First-principles data

Crystal & System & Method & Remark & Result \\
\hline
(0001)-oriented α-Al$_{2}$O$_{3}$ with a hydroxylated surface (15.3 bridging OH sites/nm²) & ordered monolayer of the aminosilane C22H49NSi (O-H* + R-SiMe2(NMe2) → O-SiMe2R* + HNMe2, R = octadecyl), Γ = 2.56 molecules nm⁻², 2/cell & optB88-vdW on rev-vdW-DF2 geometries & this kind of calculation missed its lab check; such changes were mostly too negative & WF shift vs. uncoated substrate (flat-band vacuum-level step) 0.36 eV \\
pristine (100) facet of Cu & ordered monolayer of the thiol C12H23F3S (R-SH → RS* + ½ H2, R = 12,12,12-trifluorododecyl), Γ = 3.94 molecules nm⁻², 1/cell & r2SCAN+rVV10 on rev-vdW-DF2 geometries & this kind of calculation missed its lab check; without the metal adatoms that real thiolates bind; such changes were mostly too negative & WF shift vs. uncoated substrate -0.40 eV \\
bare TiN(100) & ordered monolayer of the thiol C11H24S (R-SH → RS* + ½ H2, R = undecyl), 3.2 molecules per nm², 2 per cell & BEEF-vdW on rev-vdW-DF2 geometries & this kind of calculation missed its lab check; such changes were mostly too negative & WF shift vs. uncoated substrate 0.84 eV \\
unmodified HfO$_{2}$(-111) in the monoclinic phase & ordered monolayer of the phosphonic acid C2H7O3P (R-PO(OH)2 → RPO3H* + H*, R = ethyl, H* on a surface anion), Γ = 4.58 molecules nm⁻², 2/cell & BEEF-vdW on rev-vdW-DF2 geometries & this kind of calculation missed its lab check; such changes were mostly too negative; a proton has passed between the heads, so the equation gives their average form & WF shift vs. uncoated substrate (flat-band vacuum-level step) -1.24 eV \\